DFT results

compound; method; E_bind(CH₃CN) [kJ/mol]; density [g/cm³]; diameter of the largest sphere that can pass through the pores [angstrom]
Zr in MER-type silica with 0 Ge; PBE-D4; 97.6; 1.84; 2.5